DFT results

1. Be2PN3 (Cmc21): HSE06 hybrid DFT calculated electronic band gap 6.33 eV
2. Mg2BeC (#160), spin-orbit: if heavy: r2SCAN meta-GGA r2SCAN resistivity of a square wire of width 8 nm at room temperature, including any spin-orbit correction 69.7 μΩ cm
3. zeta-vanadium pentoxide, temperature: 300: r2SCAN meta-GGA max. principal κ_L (300 K, BTE, r2SCAN) 8.07 W/m-K, lattice contribution to the thermal conductivity at room temperature (directional average, single isotope per element, r2SCAN + BTE) 4.92 W/m-K, four-phonon (4ph) share of scattering among the phonons responsible for heat transport at room temperature from the Peierls–Boltzmann equation in r2SCAN 14.4 %, phonon mean free path at which the normalized cumulative κ_L reaches 0.5 (BTE with r2SCAN, T = 300 K) 25.8 nm, κ_lat along the a axis at room temperature from the phonon Boltzmann equation in r2SCAN 2.86 W/m-K, lattice thermal cond. κ_latt ∥ b (T = 300 K, r2SCAN, Boltzmann eq.) 8.07 W/m-K [measured: V2O5 (Pmmn): thermal conductivity 4.4 W/(m K) (298 K)]
4. Ti3WO8 (P2/m): r2SCAN+U with the gap of HSE06, with independent particles imaginary refractive index k of the film at 248 nm 1.56, Re(ñ) of the film at 248 nm 2.22